Q: What does rev-vdW-DF2 give for the reaction Cu(hfac)(vtms)* + O* → Cu(CF3C(O)CC(CF3)O)(vtms)* + OH* on Cu(111) (hfac: hexafluoroacetylacetonate, vtms: vinyltrimethylsilane, SiC5H12) (remark: this method missed its lab check)?
A: The activation energy relative to the separately adsorbed reactants is 1.38 eV.

Q: What does RPBE//rev-vdW-DF2 give for the reaction acac* + O* → CH3C(O)CHC(CH2)O* + OH* on Ru(0001) (acac: acetylacetonate)?
A: The activation energy relative to the separately adsorbed reactants is 1.36 eV.

Q: What does r²SCAN+rVV10//rev-vdW-DF2 give for the reaction Mo((CH3)3CN)2(N(CH3)2)2* + O* → Mo(CH3C(CH2)(CH3)N)((CH3)3CN)(N(CH3)2)2* + OH* on Mo(110) precovered with 9.1 O per nm² (surface cell area 1.75 nm²) (remark: the same calculation in rev-vdW-DF2 missed its lab check on clean surfaces' barriers; the layer rearranges into a higher form than its reference, and a lower one may exist)?
A: The activation energy relative to the separately adsorbed reactants is 1.87 eV.

Task: estimate the RPBE//rev-vdW-DF2 result for the surface step Ni(CH2CHCH2)2* + H* ⟶ Ni(CH2CHCH2)* + CH3CHCH2* on NiSi2(111) terminated by Si (remark: the saddle is only one stage's, and another may be higher; DFT didn't follow the whole path).
Answer: activation energy relative to the separately adsorbed reactants 0.54 eV

Q: What does r²SCAN+rVV10//rev-vdW-DF2 give for the reaction C2H5* + O* → CH3CH* + OH* on Rh(211) (remark: the same calculation in rev-vdW-DF2 missed its lab check; the slab's lower magnetic state isn't used)?
A: The activation energy relative to the separately adsorbed reactants is 1.13 eV.

Task: estimate the r²SCAN+rVV10//rev-vdW-DF2 result for the conversion of Si2H6* + Cl* to SiH3SiH2* + HCl* on the Si termination of C49-TiSi2(021) (cell axes a < c < b) (remark: the same calculation in rev-vdW-DF2 missed its lab check; DFT didn't follow the whole path).
Answer: activation energy relative to the separately adsorbed reactants 0.93 eV

Task: estimate the r²SCAN+rVV10//rev-vdW-DF2 result for H2(ads) + Br(ads) → HBr(ads) + H(ads) on N/Ti-terminated TiN(100) (remark: the same calculation in rev-vdW-DF2 missed its lab check; freeing the products takes more than this barrier; a reactant or product has no intact minimum).
Answer: activation energy relative to the separately adsorbed reactants 1.98 eV

Task: estimate the optB88-vdW//rev-vdW-DF2 result for the surface reaction CH3C(CH2)N(ads) + O(ads) → CH3C(CH)N(ads) + OH(ads) on W(110) (remark: the same calculation in rev-vdW-DF2 missed its lab check).
Answer: activation energy relative to the separately adsorbed reactants 1.29 eV

Q: What does RPBE//rev-vdW-DF2 give for the reaction Ni(iPr-amd)* + H* → Ni* + HiPr-amd* on Ni-terminated δ-Ni2Si(100) (axes b < a < c) (HiPr-amd: N,N'-diisopropylacetamidine, iPr-amd: N,N'-diisopropylacetamidinate) (remark: the saddle is only one stage's, and another may be higher; DFT didn't follow the whole path)?
A: The activation energy relative to the separately adsorbed reactants is 0.68 eV.

Q: What does RPBE//rev-vdW-DF2 give for the *Al(CH3CH(CH2)CH3)2 + *ScI3 → *Al(CH3CH(CH2)CH3)2I + *ScI2 step over the Al–Sc-terminated Al3Sc (111) facet (remark: close to its periodic image, so may depend on the cell's size)?
A: The activation energy relative to the separately adsorbed reactants is 1.55 eV.

Q: What does optB88-vdW//rev-vdW-DF2 give for the surface reaction C2H5(ads) + O(ads) → CH3CH(ads) + OH(ads) on Ni(111) (remark: the same calculation in rev-vdW-DF2 missed its lab check)?
A: The activation energy relative to the separately adsorbed reactants is 1.23 eV.

Task: estimate the optB88-vdW//rev-vdW-DF2 result for the reaction Ir(MeCp)(cod)* + O* → Ir(MeCp)* + cyclo[CH(O)CH2CH2CHCHCH2CH2CH]* on Ir(211) (cod: 1,5-cyclooctadiene) (remark: the same calculation in rev-vdW-DF2 missed its lab check; a much lower path may exist).
Answer: activation energy relative to the separately adsorbed reactants 2.96 eV

Task: estimate the RPBE//rev-vdW-DF2 result for Ta(CH3)3Cl2(ad) + Al(CH3CH(CH2)CH3)3(ad) → Ta(CH3)3Cl(ad) + Al(CH3CH(CH2)CH3)3Cl(ad) on Al3Ta(110) (Al-terminated) (remark: an adsorbed state has a lower form, perhaps behind a barrier; a lower minimum lies just before the saddle).
Answer: activation energy relative to the separately adsorbed reactants 0.46 eV

Task: estimate the rev-vdW-DF2 result for the β-Mo2N(001) surface reaction Mo(NH2)Cl4(ad) + H(ad) → Mo(NH2)Cl3(ad) + HCl(ad) (Mo/N termination) (remark: this method missed its lab check; only an estimate, as no saddle converged).
Answer: activation energy relative to the separately adsorbed reactants 1.72 eV

Task: estimate the optB88-vdW//rev-vdW-DF2 result for the surface reaction CH2NC(CH3)NC(ads) + O(ads) → CHNC(CH3)NC(ads) + OH(ads) on Co(0001) (remark: the same calculation in rev-vdW-DF2 missed its lab check).
Answer: activation energy relative to the separately adsorbed reactants 1.08 eV

Q: What does optB88-vdW//rev-vdW-DF2 give for the surface step TiF2* + H* ⟶ TiF* + HF* on Al3Ti(110) terminated by Al (remark: the same calculation in rev-vdW-DF2 missed its lab check; the saddle is only one stage's, and another may be higher; DFT didn't follow the whole path)?
A: The activation energy relative to the separately adsorbed reactants is 2.39 eV.

Task: estimate the r²SCAN+rVV10//rev-vdW-DF2 result for the reaction RuCl2(CO)3* + AlCl3* → RuCl(CO)3* + AlCl4* on Al-terminated RuAl(100) (remark: the same calculation in rev-vdW-DF2 missed its lab check; only an estimate, as no saddle converged).
Answer: activation energy relative to the separately adsorbed reactants 0.26 eV

Task: estimate the r²SCAN+rVV10//rev-vdW-DF2 result for *IrCl(CO)3 + *AlCl3 → *Ir(CO)3 + *AlCl4 on the mixed Al/Ir-terminated IrAl(110) surface (remark: the same calculation in rev-vdW-DF2 missed its lab check; only an estimate, as no saddle converged; further bonds break past the saddle).
Answer: activation energy relative to the separately adsorbed reactants 0.27 eV

Task: estimate the rev-vdW-DF2 result for the reaction TiBr2* + H* → TiBr* + HBr* on Si-terminated TiSi(210) (axes b < c < a) (remark: this method missed its lab check; the saddle is mainly another motion than the bond's breaking).
Answer: activation energy relative to the separately adsorbed reactants 2.60 eV

Q: What does RPBE//rev-vdW-DF2 give for the reaction Co(tmeda)Cl* + Al(CH3)3Cl* → Co(tmeda)(CH3)Cl* + Al(CH3)2Cl* on Al/Co-terminated CoAl(110) (tmeda: tetramethylethylenediamine) (remark: a lower minimum lies just before the saddle; only an estimate, as no saddle converged)?
A: The activation energy relative to the separately adsorbed reactants is 1.26 eV.

Task: estimate the RPBE//rev-vdW-DF2 result for the surface step Si2H6* + Br* ⟶ SiH3SiH2* + HBr* on TaSi2(10-12) terminated by Si (remark: an adsorbate has partly split).
Answer: activation energy relative to the separately adsorbed reactants 1.31 eV

Task: estimate the optB88-vdW//rev-vdW-DF2 result for *Al(N(CH3)2)3 + *CuI → *Al(N(CH3)2)3I + *Cu over θ-CuAl2(001) (Al-terminated) (remark: the same calculation in rev-vdW-DF2 missed its lab check; the saddle is only one stage's, and another may be higher; DFT didn't follow the whole path).
Answer: activation energy relative to the separately adsorbed reactants 1.24 eV